Calculated properties

A Cl atom (bonded to W, and to Ir of the surface; Cl-W 2.55 Å, Cl-surface Ir 2.40 Å; one of 2 alike) of intact adsorbed WCl5 on bare Ir(111) slab (coverage = 0.98/nm2) was studied in r2SCAN ΔSCF on r2SCAN+rVV10 geometries (remark: its lab check passed, but had no case like this), where its core-level Cl 2p3/2 binding energy (from the Fermi level, calibrated to one measured line) equals 198.08 eV.

Within r2SCAN ΔSCF on r2SCAN+rVV10 geometries, a Cl atom (bonded to 3 Co of the surface; one of 2 alike) of the adsorbed product of the step SiH2Cl* → SiH2* + Cl* (earlier: SiH2Cl2 dissociates at its bond to Cl) on bare Co(0001) slab (coverage = 1.19/nm2) (remark: its lab check passed, but had no case like this; the product may have lower forms) is found to have a core-level Cl 2p3/2 binding energy (from the Fermi level, calibrated to one measured line) of 198.64 eV.